DFT results

diamond cubic Si, substitutional Zn dopant (Zn(Si)), lowest-energy structure taken separately for each charge by DD-r2SCAN (remark: the spin is unsure) -> (0/-) level relative to the valence band maximum 0.30 eV, linear pressure coefficient of ε(0/-1) − E_VBM -4 meV/GPa, pressure coefficient of the (0/-1) transition level relative to the conduction band, as depth below the CBM -13 meV/GPa; vs expt.: Si (Fd-3m): defect level above the valence band 260 meV (for Zn, acceptor)
alpha-quartz SiO2 [P3221], As on Si's site next to F on O's site, in its lowest form at each charge by DFT-r2SCAN (remark: the pair may not be bound; not checked against measurements) -> (2+/0) level relative to the valence band maximum 0.89 eV, linear pressure coefficient of ε(+2/0) − E_VBM 122 meV/GPa, pressure coefficient of the (+2/0) transition level relative to the conduction band, as depth below the CBM -29 meV/GPa
vacancy–substitutional complex V_Te–Ti_Mo in a freestanding 2H-MoTe2 sheet by rev-vdW-DF2 (remark: such values missed their lab check) -> (-/2-) level relative to the valence band maximum 1.08 eV, (-/2-) level's depth below the conduction band minimum 0.02 eV, (-1/-2) transition level referenced to vacuum -4.00 eV
substitutional Cu on the Hf site in freestanding 1T-HfS2 monolayer by DFT-HSE06 (remark: such values missed their lab check) -> (+/0) level relative to the valence band maximum 0.26 eV, (+/0) level's depth below the conduction band minimum 1.92 eV, (+1/0) transition level referenced to vacuum -6.80 eV, (0/-) level relative to the valence band maximum 0.97 eV, (0/-) level's depth below the conduction band minimum 1.21 eV, (0/-1) transition level referenced to vacuum -6.08 eV
diamond (C), complex of a substitutional Mg dopant and a substitutional As dopant (Mg(C)–As(C)), lowest-energy structure taken separately for each charge by DFT-HSE06 -> (+/0) level relative to the valence band maximum 2.42 eV, linear pressure coefficient of ε(+1/0) − E_VBM 9 meV/GPa, pressure coefficient of the (+1/0) transition level relative to the conduction band, as depth below the CBM -4 meV/GPa
hexagonal BN, Cl-for-N substitution (Cl(N)) by DFT-HSE06 (remark: a charge may not be stable; the host's gap may be too narrow) -> (2+/+) level relative to the valence band maximum 2.12 eV, (2+/+) level's depth below the conduction band minimum 3.40 eV, (+/0) level relative to the valence band maximum 2.19 eV, (+/0) level's depth below the conduction band minimum 3.32 eV
wurtzite GaN [P63mc], As on N's site next to interstitial H, net spin 1 μB at charge 0 and 0 μB at charge -1, in a metastable form at charge 0 by DFT-r2SCAN (remark: one charge is never the lowest (negative U); this method missed its lab check) -> (0/-) level relative to the valence band maximum 1.22 eV, (0/-) level's depth below the conduction band minimum 1.14 eV
single hydrogen atom adsorbed on a suspended InSe monolayer by rev-vdW-DF2 (remark: the same atoms are lower as another defect; such values missed their lab check) -> (+/0) level relative to the valence band maximum 1.27 eV, (+/0) level's depth below the conduction band minimum 0.20 eV, (+1/0) transition level referenced to vacuum -4.89 eV, (0/-) level relative to the valence band maximum 1.47 eV, (0/-) level's depth below the conduction band minimum 0.00 eV, (0/-1) transition level referenced to vacuum -4.69 eV
2H-MoSe2, Hf-for-Mo substitution (Hf(Mo)) by DD-RSH-CAM (remark: spin-orbit coupling matters here, and is left out; less sure for a partly filled d or f shell) -> (-/2-) level relative to the valence band maximum 0.69 eV, (-/2-) level's depth below the conduction band minimum 0.69 eV
Zn2SnO4 [P4122], Bi-for-Zn substitution (Bi(Zn)), Wyckoff position 4c, coordinated by 4 O at an average distance of 1.99 Å by r2SCAN with HSE06 band edges + a hydrogenic model with r2SCAN's band mass (remark: spin-orbit coupling matters here, and is left out; the host's gap may be too narrow) -> (+/0) level relative to the valence band maximum 3.24 eV, (+/0) level's depth below the conduction band minimum 0.03 eV
zinc blende InSb [F-43m], Mg in an interstitial position (Mg(i)) by DD-RSH-CAM + a hydrogenic model with r2SCAN's band mass (remark: an unsure finite-size correction; a lower state may be missing; spin-orbit coupling matters here, and is left out; this method missed its lab check) -> (2+/+) level relative to the valence band maximum 0.44 eV, (2+/+) level's depth below the conduction band minimum 0.00 eV, (+/0) level relative to the valence band maximum 0.44 eV, (+/0) level's depth below the conduction band minimum 0.00 eV
one N atom replacing one O atom in amorphous In-Ga-Zn oxide (In:Ga:Zn atomic ratio 1:3:2), first coordination shell of the O site before defect formation: Ga 1.85 Å, In 2.06 Å, In 2.12 Å, Zn 2.47 Å by DFT-r2SCAN (remark: a learned potential made the glass; not checked against measurements, and a related check on crystals missed; one site in one model) -> (+/-) level relative to the valence band maximum 0.67 eV
normal spinel MgAl2O4, Cu in an interstitial position (Cu(i)) by r2SCAN with HSE06 band edges (remark: a lower state may be missing; less sure for a partly filled d or f shell; an unsure finite-size correction; the host's gap may be too narrow) -> (3+/2+) level relative to the valence band maximum 0.85 eV, (3+/2+) level's depth below the conduction band minimum 6.34 eV
4H-SiC, Co in an interstitial position (Co(i)), net spin moment: 2 μB for charge +1, 1 μB for charge 0, metastable defect configuration for charge 0 by HISS (remark: one charge is never the lowest (negative U); this method missed its lab check) -> (+/0) level relative to the valence band maximum 2.94 eV, (+/0) level's depth below the conduction band minimum 0.74 eV
GeSi3 [P-4m2], N-for-Ge substitution (N(Ge)), alloy with ordered site occupancies by DFT-HSE06 (remark: this method missed its lab check) -> (+/0) level relative to the valence band maximum 0.30 eV, (+/0) level's depth below the conduction band minimum 0.62 eV, (0/-) level relative to the valence band maximum 0.78 eV, (0/-) level's depth below the conduction band minimum 0.14 eV
Si2ON2 [Cmc21], Ru-for-Si substitution (Ru(Si)) by r2SCAN with HSE06 band edges (remark: less sure for a partly filled d or f shell; the host's gap may be too narrow) -> (+/0) level relative to the valence band maximum 1.78 eV, (+/0) level's depth below the conduction band minimum 4.84 eV, (0/-) level relative to the valence band maximum 3.77 eV, (0/-) level's depth below the conduction band minimum 2.85 eV
w-AlN, complex of a C-for-N substitution and a B-for-Al substitution (C(N)–B(Al)), lowest-energy structure taken separately for each charge by DD-r2SCAN (remark: not checked against measurements) -> (0/-) level relative to the valence band maximum 2.55 eV, linear pressure coefficient of ε(0/-1) − E_VBM 4 meV/GPa, pressure coefficient of the (0/-1) transition level relative to the conduction band, as depth below the CBM 40 meV/GPa
bromellite (BeO), P in an interstitial position (P(i)) by DFT-HSE06 (remark: a lower state may be missing; the host's gap may be too narrow; this method missed its lab check) -> (+/0) level relative to the valence band maximum 4.26 eV, (+/0) level's depth below the conduction band minimum 5.30 eV, (0/-) level relative to the valence band maximum 5.60 eV, (0/-) level's depth below the conduction band minimum 3.97 eV
cubic AlSb, As-for-Al substitution (As(Al)) by DFT-HSE06 (remark: spin-orbit coupling matters here, and is left out) -> (+/0) level relative to the valence band maximum 0.65 eV, (+/0) level's depth below the conduction band minimum 1.11 eV
Ta on W's site beside O on Se's site in free-standing monolayer 2H-WSe2 by r2SCAN+rVV10 (remark: such values missed their lab check) -> (0/-) level relative to the valence band maximum 0.49 eV, (0/-) level's depth below the conduction band minimum 1.21 eV, (0/-1) transition level referenced to vacuum -4.85 eV
zinc-blende GaP [F-43m], Au on Ga's site, net spin 1 μB at charge -1 and 0 μB at charge -2 by HISS (remark: this method missed its lab check) -> (-/2-) level relative to the valence band maximum 1.18 eV, (-/2-) level's depth below the conduction band minimum 1.36 eV
A-type La2O3, Mo-for-La substitution (Mo(La)) by r2SCAN with HSE06 band edges (remark: less sure for a partly filled d or f shell; r2SCAN misplaces the host's 4f levels; the host's gap may be too narrow) -> (3+/2+) level relative to the valence band maximum 2.55 eV, (3+/2+) level's depth below the conduction band minimum 2.73 eV, (2+/+) level relative to the valence band maximum 3.16 eV, (2+/+) level's depth below the conduction band minimum 2.13 eV, (+/-) level relative to the valence band maximum 3.79 eV, (+/-) level's depth below the conduction band minimum 1.50 eV
tetragonal BaTiO3 [P4mm], F in an interstitial position (F(i)) by r2SCAN with HSE06 band edges (remark: the perfect host is probably unstable at 0 K; a lower state may be missing; the host's gap is unsure; the carriers probably lie mostly on the host's atoms) -> (+/-) level relative to the valence band maximum 2.35 eV, (+/-) level's depth below the conduction band minimum 0.96 eV
bixbyite In2O3 [Ia-3], Mo on In's site, in its lowest form at each charge by DD-r2SCAN (remark: not checked against measurements) -> (3+/2+) level relative to the valence band maximum 1.85 eV, linear pressure coefficient of ε(+3/+2) − E_VBM -19 meV/GPa, pressure coefficient of the (+3/+2) transition level relative to the conduction band, as depth below the CBM 55 meV/GPa